DFT results

Crystal, Symmetry, Case, Functional, Remark, Result
MnBiSbTe4, -, "2D sheet, +3.6% in-plane biaxial strain", r2SCAN+rVV10, -, EA 4.52 eV
monoclinic HfWV2S8, "P2/m, No. 10", -, DFT (LDA), -, avg. NN distance at the W site (6 neighbors) 2.375 Å
monoclinic Y3Sc4N7, "C2/m, No. 12", -, DFT-PBE, doubtful: the gap is so narrow that the bands may be crossed or inverted, calculated energy band gap 0.04 eV
rhombohedral V2CoNiSi8, "R3m, No. 160", "under biaxial strain of +2% in the (0001) plane, other dimensions fixed", PET-MAD-S 1.6 (machine-learned potential), -, energy relative to the unstrained structure 10.52 meV per atom; mean in-plane stress (negative in compression) 5.785 GPa
tetragonal CuAuSn, "I4/mmm, No. 139", -, PBE+D3(BJ), -, density of states within about 0.2 eV of the Fermi energy 0.309 states/eV per atom
monoclinic Cs2Bi2Cr2O7, "C2/m, No. 12", -, DFT (r2SCAN), -, "calculated band gap on the k-point mesh, which may exceed the true gap (0 if below 0.1 eV) 0.68 eV"
Hf2ZrTiS8, P-42m, at 7.5 GPa, DFT (LDA), -, average volume per atom 17.8 Å³ per atom
tetragonal Sn2GeSiO8, "I-4, No. 82", -, DFT-PBE, -, calculated E_g^dir 1.257 eV